crystal & system & functional & remark & binding energy of occupied level 19 (counted from the highest, with levels of like energy grouped) [eV] & binding energy of occupied level 20 (counted from the highest, with levels of like energy grouped) [eV] & binding energy of occupied level 21 (counted from the highest, with levels of like energy grouped) [eV] & binding energy of occupied level 22 (counted from the highest, with levels of like energy grouped) [eV] & binding energy of occupied level 23 (counted from the highest, with levels of like energy grouped) [eV] & binding energy of occupied level 24 (counted from the highest, with levels of like energy grouped) [eV] \\
\hline
gaseous Rh(iPr-amd)(C2H4) & name: (N,N'-diisopropylacetamidinato)(ethylene)rhodium & G0W0@ωB97X-D3(BJ)//ωB97X-D3(BJ) & not checked against measurements & 15.3 & 16.1 & 16.6 & 17.3 & 18.7 & 18.9 \\